Calculated properties

[TM] Heusler NbCo2Al [Fm-3m], Sb substituting for Nb, 1 in 8: density of states within about 0.4 eV of the Fermi level = 0.300 states/eV per atom, spin polarisation near the Fermi level = 80.38 %, net spin moment of the cell = 16 μB, largest spin moment on one atom = 1.137 μB
[optPBE-vdW] NiNbBaAs2 [I-4m2, no. 119], P_As defect, on 1 of 10 sublattice sites: density of states within about 0.4 eV of the Fermi level = 0.705 states/eV per atom